Q: What does r2SCAN+rVV10 + harmonic transition-state theory on rescaled rev-vdW-DF2 geometries and vibrations give for outward transport of fluorine atoms at the ScSi (010) facet terminated by scandium (axes c < a < b, 1.7 F atoms/nm², from its most stable site 2.15 to 4.3 Å deep to that up to 2.15 Å deep) (remark: not checked against measurements)?
A: The decadic logarithm of the 200 °C rate coefficient in s⁻¹ is -7.3, the decadic logarithm of the 300 °C rate coefficient in s⁻¹ is -3.8 and the decadic logarithm of the 400 °C rate coefficient in s⁻¹ is -1.3.

Q: What does BEEF-vdW + harmonic transition-state theory on rescaled rev-vdW-DF2 geometries and vibrations give for inward hopping of O at the Al termination of NiAl(100) (1.5 O atoms/nm², from the lowest-energy site within 2.15 Å below the surface to the lowest-energy site at a depth of 2.15–4.3 Å) (remark: not checked against measurements)?
A: The decadic logarithm of the 200 °C rate coefficient in s⁻¹ is 7.4, the decadic logarithm of the 300 °C rate coefficient in s⁻¹ is 8.3 and the decadic logarithm of the 400 °C rate coefficient in s⁻¹ is 9.0.

Task: estimate the transition-state theory on r2SCAN+rVV10 result for the reaction Si-O + NH3 → Si-NH2 + H-O of one molecule with one Si-O bond in amorphous phase of TiSi₂O₆ (one representative site, d(Si–O) = 1.61 Å, ∠Si–O–Si = 134°, attacked Si bound to 4 O, leaving O to 2 Si) (remark: not checked against measurements; a learned potential made the glass; other bonds change too; the search is unsure in glasses with a metal; includes the molecule's move from another atom, where it may react more easily; the attacked bond doesn't fully break; no tunnelling or back reaction).
Answer: log10 rate coefficient (s⁻¹, molecule already at the bond, 400 °C) -7.3 and log10 rate coefficient (s⁻¹, molecule already at the bond, 900 °C) 1.4

Q: What does r2SCAN+rVV10 + harmonic transition-state theory on rescaled rev-vdW-DF2 geometries and vibrations give for inward transport of N at the Si-terminated hexagonal MoSi₂(101̄1) surface (initial state: most stable subsurface site down to 2.15 Å, final state: most stable site 2.15–4.3 Å deep, moving atom: the most weakly adsorbed of 7 N per cell (9.8 nm⁻²), others remain adsorbed) (remark: not checked against measurements; the layer reconstructs the surface, and other reconstructions may be lower; a whole plane shifted sideways, so it may depend on the slab's size)?
A: The decadic logarithm of the 200 °C rate coefficient in s⁻¹ is -16.9, the decadic logarithm of the 300 °C rate coefficient in s⁻¹ is -11.6 and the decadic logarithm of the 400 °C rate coefficient in s⁻¹ is -8.0.

Q: What does BEEF-vdW + harmonic transition-state theory on rescaled rev-vdW-DF2 geometries and vibrations give for inward hopping of O at the Si termination of PtSi(011) (in the b < a < c setting, O surface density 1.3 atoms/nm², from the most stable site in the top 2.37 Å to the most stable site 2.37 to 4.73 Å below the surface) (remark: not checked against measurements; metastable, as a structure with a displaced host atom lies lower)?
A: The decadic logarithm of the 200 °C rate coefficient in s⁻¹ is -1.2, the decadic logarithm of the 300 °C rate coefficient in s⁻¹ is 1.3 and the decadic logarithm of the 400 °C rate coefficient in s⁻¹ is 3.0.

Q: What does RPBE + harmonic transition-state theory on rescaled rev-vdW-DF2 geometries and vibrations give for inward hopping of F at the Si termination of Mo₃Si(110) (initial state: most stable subsurface site down to 2.15 Å, final state: most stable site 2.15–4.3 Å deep, moving atom: the most weakly adsorbed of 7 F per cell (10.3 nm⁻²), others remain adsorbed) (remark: not checked against measurements)?
A: The decadic logarithm of the 200 °C rate coefficient in s⁻¹ is 13.0, the decadic logarithm of the 300 °C rate coefficient in s⁻¹ is 13.0 and the decadic logarithm of the 400 °C rate coefficient in s⁻¹ is 13.0.

Q: What does rev-vdW-DF2 + harmonic transition-state theory give for Cl diffusion into the Co/Si-terminated CoSi₂(110) surface (starting at the energetically preferred surface site and ending at the preferred site in the first 2.15 Å below the surface, 1.2 Cl atoms/nm²) (remark: not checked against measurements; a lower route may have been missed; the saddle leads to a state with a displaced host atom)?
A: The decadic logarithm of the 200 °C rate coefficient in s⁻¹ is -54.6, the decadic logarithm of the 300 °C rate coefficient in s⁻¹ is -43.0 and the decadic logarithm of the 400 °C rate coefficient in s⁻¹ is -34.8.

Q: What does rev-vdW-DF2 + harmonic transition-state theory give for near-surface diffusion of atomic P into the Cu(100) slab (1.7 P atoms/nm², from the most stable surface site to the most stable site 2.15–4.3 Å below the surface) (remark: not checked against measurements; the saddle leads to a state with a displaced host atom)?
A: The decadic logarithm of the 200 °C rate coefficient in s⁻¹ is -21.8, the decadic logarithm of the 300 °C rate coefficient in s⁻¹ is -15.8 and the decadic logarithm of the 400 °C rate coefficient in s⁻¹ is -11.6.

Q: What does RPBE + harmonic transition-state theory on rescaled rev-vdW-DF2 geometries and vibrations give for inward diffusion of O at the Ni-terminated δ-Ni2Si(100) surface (axes b < a < c, the most weakly bound atom of an adsorbed layer of 9.6 O atoms/nm² (5 per cell), with the others left on the surface, from its most stable site on the surface to that up to 2.15 Å deep) (remark: not checked against measurements; metastable, as a structure with another adatom moved lies lower; magnetic, but relaxed without spin; the highest saddle may be that of a move along the surface; the saddle leads to a state with another adatom moved)?
A: The decadic logarithm of the 200 °C rate coefficient in s⁻¹ is 4.0, the decadic logarithm of the 300 °C rate coefficient in s⁻¹ is 5.6 and the decadic logarithm of the 400 °C rate coefficient in s⁻¹ is 6.8.

Q: What does transition-state theory on r2SCAN+rVV10 give for the reaction Si-O + NH3 → Si-NH2 + H-O of one molecule with one Si-O bond in amorphous La2Si2O7 (at one 1.63 Å bond picked for a low transition state, with the attacked Si bonded to 4 O, and the leaving O to 1 Si and 2 La at angles of 100° and 130° to the bond) (remark: not checked against measurements; a learned potential made the glass; other bonds change too; the search is unsure in glasses with a metal; the highest of 3 saddles; includes the molecule's move from another atom, where it may react more easily; rough, as the saddle's unstable mode wasn't resolved; no tunnelling or back reaction)?
A: The log10 rate coefficient (s⁻¹, molecule already at the bond, 400 °C) is 5.9 and the log10 rate coefficient (s⁻¹, molecule already at the bond, 900 °C) is 8.8.

Task: estimate the rev-vdW-DF2 + harmonic transition-state theory result for outward transport of hydrogen atoms at the Al₃Ti (110) facet terminated by aluminum (most weakly held atom of an adsorbed H layer, 10.0 atoms per nm² (7 per cell), remainder left on the surface, deeper minimum (2.15–5 Å) to shallower minimum (≤ 2.15 Å), both lowest-energy sites, tunneling ignored) (remark: not checked against measurements).
Answer: decadic logarithm of the 200 °C rate coefficient in s⁻¹ 2.8, decadic logarithm of the 300 °C rate coefficient in s⁻¹ 4.6 and decadic logarithm of the 400 °C rate coefficient in s⁻¹ 5.9

Task: estimate the r2SCAN+rVV10 + harmonic transition-state theory on rescaled rev-vdW-DF2 geometries and vibrations result for inward diffusion of N at the W(110) surface (the most weakly bound atom of an adsorbed layer of 10.5 N atoms/nm² (6 per cell), with the others left on the surface, from its most stable site up to 2.15 Å deep to that 2.15 to 4.3 Å deep) (remark: not checked against measurements).
Answer: decadic logarithm of the 200 °C rate coefficient in s⁻¹ -10.7, decadic logarithm of the 300 °C rate coefficient in s⁻¹ -6.6 and decadic logarithm of the 400 °C rate coefficient in s⁻¹ -3.7

Task: estimate the transition-state theory on r2SCAN+rVV10 result for the reaction Sn-O + H2 → Sn-H + H-O of one molecule with one Sn-O bond in amorphous ZnSnO3 (at one 1.96 Å bond picked for a low transition state, with the attacked Sn bonded to 5 O, and the leaving O to 2 Zn and 1 Sn at angles of 104° and 124° to the bond) (remark: not checked against measurements; a learned potential made the glass; the search is unsure in glasses with a metal; reducing the cations instead may be far more favourable; the attacked bond doesn't fully break; a higher saddle may lie on the way; no tunnelling or back reaction).
Answer: log10 rate coefficient (s⁻¹, molecule already at the bond, 400 °C) 10.3 and log10 rate coefficient (s⁻¹, molecule already at the bond, 900 °C) 11.4

Task: estimate the r2SCAN+rVV10 + harmonic transition-state theory on rescaled rev-vdW-DF2 geometries and vibrations result for outward diffusion of H at the TiN(100) surface (most weakly held atom of an adsorbed H layer, 9.8 atoms per nm² (7 per cell), remainder left on the surface, deeper minimum (2.15–4.3 Å) to shallower minimum (≤ 2.15 Å), both lowest-energy sites, tunneling ignored) (remark: not checked against measurements).
Answer: decadic logarithm of the 200 °C rate coefficient in s⁻¹ 8.6, decadic logarithm of the 300 °C rate coefficient in s⁻¹ 9.4 and decadic logarithm of the 400 °C rate coefficient in s⁻¹ 10.0

Q: What does RPBE + harmonic transition-state theory on rescaled rev-vdW-DF2 geometries and vibrations give for outward fluorine transport at the (101̄1)-oriented ruthenium surface (fluorine at 1.5 atoms per nm², moving from its lowest energy minimum at depths of 2.15 to 4.3 Å to its lowest at depths up to 2.15 Å) (remark: not checked against measurements; metastable, as a structure with a displaced host atom lies lower; the saddle leads to a state with a displaced host atom)?
A: The decadic logarithm of the 200 °C rate coefficient in s⁻¹ is 7.4, the decadic logarithm of the 300 °C rate coefficient in s⁻¹ is 8.4 and the decadic logarithm of the 400 °C rate coefficient in s⁻¹ is 9.1.

Q: What does transition-state theory on r2SCAN+rVV10 give for the reaction Mg-O + NH3 → Mg-NH2 + H-O of one molecule with one Mg-O bond in amorphous phase of MgSiO₃ (one reaction site selected for a low transition state, bond length 1.97 Å, 4 O on the attacked Mg, 1 Si and 2 Mg on the leaving O, angles to that bond at O of 91° and 141°) (remark: not checked against measurements; a learned potential made the glass; other bonds change too; the search is unsure in glasses with a metal; the attacked bond doesn't fully break; no tunnelling or back reaction)?
A: The log10 rate coefficient (s⁻¹, molecule already at the bond, 400 °C) is 2.0, the log₁₀ k_eff (effective rate per bond in s⁻¹, equilibrium with 1 bar gas, 400 °C) is 0.2, the log10 rate coefficient (s⁻¹, molecule already at the bond, 900 °C) is 6.7 and the log₁₀ k_eff (effective rate per bond in s⁻¹, equilibrium with 1 bar gas, 900 °C) is 2.3.